DFT results

Calculations on Cu9(PO4)8 (P-1) with r2SCAN+U (remark: the magnetic order is undecided) yield a largest atomic moment of 0.74 μB, a magnetisation of 0.06 T and a lead of parallel spins over the best other order of 0.0 meV per magnetic atom.

With r2SCAN+rVV10, we obtain for NbMoTe4 (P-6m2) (remark: the magnetic order is undecided) a largest atomic moment of 0.55 μB, a magnetisation of 0.00 T, a size of the spin polarisation at Fermi level of 0.00 % and a lead of parallel spins over the best other order of -8 meV per magnetic atom.

Calculations on Ba2GdCu3O6 (P4/mmm) with r2SCAN+U yield a largest atomic moment of 6.89 μB, a magnetisation of 0.00 T and a lead of parallel spins over the best other order of -116 meV per magnetic atom.

With DFT (r2SCAN), we obtain for HfFeSi (hafnium iron silicide) (Pnma, #62) a largest atomic moment of 2.25 μB, a magnetisation of 0.52 T and a size of the spin polarisation at Fermi level of 70 %.

With DFT (r2SCAN), we obtain for Co5Al4Ge (cobalt aluminum germanide) (P4/mmm, #123) (remark: the magnetic order is undecided) a largest atomic moment of 0.82 μB, a magnetisation of 0.00 T and a size of the spin polarisation at Fermi level of 0.00 %.

Calculations on Ge2OSc2Y2 (I4/mmm, #139) with DFT (r2SCAN) yield a largest atomic moment of 0.18 μB, a magnetisation of 0.14 T, a size of the spin polarisation at Fermi level of 36 % and a lead of parallel spins over the best other order of 11 meV per magnetic atom.

Calculations on cubic double perovskite FeMoO6Sr2 with DFT (r2SCAN) yield a largest atomic moment of 3.74 μB, a magnetisation of 0.38 T, a size of the spin polarisation at Fermi level of 100 % and a lead of parallel spins over the best other order of 17 meV per magnetic atom. In experiments on FeMoO6Sr2 (tetragonal double perovskite, I4/m), the saturation magnetisation is 0.251 T (298 K).

With DFT (r2SCAN), we obtain for the Ni-Be compound Ni7Be (Fm-3m, #225) a largest atomic moment of 0.78 μB, a magnetisation of 0.60 T, a size of the spin polarisation at Fermi level of 63 % and a lead of parallel spins over the best other order of 45 meV per magnetic atom.

Calculations on CeAuIn (P-62m) with DFT (r2SCAN) (remark: the magnetic order is undecided) yield a largest atomic moment of 1.04 μB, a magnetisation of 0.18 T and a size of the spin polarisation at Fermi level of 11 %.

Calculations on CrLaO6Te (P-31c, #163) with r2SCAN+U yield a largest atomic moment of 2.43 μB, a magnetisation of 0.00 T and a lead of parallel spins over the best other order of -5 meV per magnetic atom.

Calculations on Li2Ni5O9 (lithium nickel oxide) (P1, #1) with DFT (r2SCAN) (remark: the magnetic order is undecided) yield a largest atomic moment of 1.45 μB, a magnetisation of 0.00 T and a lead of parallel spins over the best other order of -45 meV per magnetic atom.

Calculations on AsNiO3 (P1, #1) with r2SCAN+U yield a largest atomic moment of 1.71 μB, a magnetisation of 0.00 T and a lead of parallel spins over the best other order of -8 meV per magnetic atom.

With DFT (r2SCAN), we obtain for Ca4Co3C5 (P-1) a largest atomic moment of 1.48 μB, a magnetisation of 0.00 T and a lead of parallel spins over the best other order of -70 meV per magnetic atom.

Calculations on SrRuO4 (strontium ruthenium oxide) (I4_1/a, #88) with DFT (r2SCAN) yield a largest atomic moment of 0.80 μB, a magnetisation of 0.00 T and a lead of parallel spins over the best other order of -9 meV per magnetic atom.

Calculations on Ag2MoCl6 (silver molybdenum chloride) (R-3, #148) with r2SCAN+rVV10 yield a largest atomic moment of 1.47 μB, a magnetisation of 0.11 T and a lead of parallel spins over the best other order of 15 meV per magnetic atom.

With revTPSS, we obtain for L11 CuNi (R-3m, #166) (remark: the magnetic order is undecided) a largest atomic moment of 0.21 μB, a magnetisation of 0.00 T, a size of the spin polarisation at Fermi level of 0.00 % and a lead of parallel spins over the best other order of -1 meV per magnetic atom.